Computed values

| Compound | Symmetry | System | Theory | Result | experimental value |
|---|---|---|---|---|---|
| Co6 H2 Ni1 Rh1 | Fm-3m | - | r²SCAN | magnetic moment 1.19 Bohr magnetons per atom | - |
| I6 Po2 Pt1 | P-1 | - | r²SCAN+rVV10 | magnetic moment 0.00 Bohr magnetons per atom | - |
| Li2 O4 Te1 | P4_122 | - | r²SCAN | E_form -1.68 eV atom⁻¹ | - |
| In2 Ni7 O26 Si8 | P-1 | - | r²SCAN+U | crystallographic density Dx 4.83 g cm⁻³; E_compound − E_competing phases 59 meV per atom | - |
| Cr3 O8 | Pnnm | element: Li | r²SCAN+U | average Li binding energy at interstitial sites 4.73 eV atom⁻¹; average lithium insertion voltage 4.73 V; volume expansion upon Li insertion -7.5 %; lithium uptake in atoms per formula unit 0.5; ΔE vs. competing phases (Li-filled host) 33 meV per atom | - |
| B5 Sc3 Sn1 | P-6m2 | - | GGA-PBE | average volume per atom 12.3 Å^3/atom | - |
| Ca1 Mg1 P4 Sn2 | I-4 | - | r²SCANh | E_form -0.48 eV atom⁻¹ | - |
| Li1 Lu3 O5 | C2 | - | HSE | theoretical bandgap energy 5.89 eV | - |
| MgPuO2(OH)4·2H2O | C2/m | - | r²SCAN+rVV10 | theoretical lowest direct bandgap 1.82 eV | - |
| Ba1 Hg1 Se4 Tl2 | I222 | - | r²SCAN+rVV10 | crystallographic density Dx 7.93 g cm⁻³; E_compound − E_competing phases 9 meV per atom; cohesive energy (E_coh) 3.17 eV atom⁻¹ | - |
| NaCa2In | Fm-3m | - | the RPA on formation and cohesion (on PBEsol's orbitals) | RPA cohesive energy 1.86 eV atom⁻¹ | - |
| Hf2 N3 Na1 | I4/mmm | - | r²SCAN | E_form -1.58 eV atom⁻¹ | - |
| KFeP | P4/nmm | - | r²SCAN | average volume per atom 26.9 Å^3/atom | - |
| As2 Ba2 Ca2 O1 | I4/mmm | - | GW (G0W0@r²SCAN) | theoretical bandgap energy 1.53 eV | - |
| FeRu4Si3 | I41/amd | - | r²SCAN+rVV10 | E_form -0.57 eV atom⁻¹ | - |
| F5 Nb2 O7 V2 | P1 | - | r²SCAN+rVV10 | theoretical lowest direct bandgap 1.21 eV | - |
| Rb3GdF6 | P-3m1 | - | r²SCAN | crystallographic density Dx 4.48 g cm⁻³; cohesive energy (E_coh) 4.65 eV atom⁻¹ | - |
| RbSrBr3 | Cmcm | - | DD-RSH-CAM with spin-orbit coupling | theoretical bandgap energy 7.44 eV | - |
| Ca1 Ge2 Ni3 | P6/mmm | - | r²SCAN | magnetic moment 0.00 Bohr magnetons per atom | - |
| Ag2 As1 Au1 S4 | Pmn2_1 | - | HSE | theoretical lowest direct bandgap 1.67 eV | - |
| Mo1 Nb2 Pt1 | Ama2 | - | r²SCAN | magnetic moment 0.00 Bohr magnetons per atom | - |
| B2 HfCo | Pm-3m | - | r²SCAN+rVV10 | crystallographic density Dx 12.53 g cm⁻³; cohesive energy (E_coh) 6.25 eV atom⁻¹; density of states at the Fermi level 0.382 per eV per atom | - |
| Ruddlesden–Popper Cs2SnI2Cl2 | I4/mmm | - | HSE | theoretical bandgap energy 2.02 eV | band gap 2.62 eV |
| SrCdSe2 | R-3m | - | r²SCANh | theoretical lowest direct bandgap 2.55 eV; crystallographic density Dx 5.60 g cm⁻³; E_compound − E_competing phases 98 meV per atom | - |
| Ba1 Cu2 S4 Zr1 | Pc | - | r²SCAN | theoretical lowest direct bandgap 1.24 eV | - |
| Br2 Cu1 O2 Sr2 | I4/mmm | - | r²SCAN linear response, Monte Carlo | Néel point calculated by the linear-response method 196 K | - |
| F8 Ir1 Rb1 | C2 | - | r²SCAN | theoretical lowest direct bandgap 0.23 eV | - |
| CsHgSbS3 | Cmc21 | - | r²SCAN+rVV10 | E_form -0.62 eV atom⁻¹ | - |
| Hf2 Ni1 | I4/mcm | - | r²SCAN | crystallographic density Dx 12.98 g cm⁻³; E_compound − E_competing phases 13 meV per atom; cohesive energy (E_coh) 6.11 eV atom⁻¹; density of states at the Fermi level 0.65 per eV per atom | - |
| ordered Rb0.5K0.25Na0.25S | C2 | - | GW (G0W0@HSE06) | theoretical bandgap energy 4.56 eV | - |
| Ag2 Rb1 S4 V1 | I-42m | - | r²SCAN+rVV10 | average volume per atom 23.5 Å^3/atom | - |
| F3 Li3 O3 W1 | I4/mmm | - | r²SCAN+rVV10 | average volume per atom 9.6 Å^3/atom | - |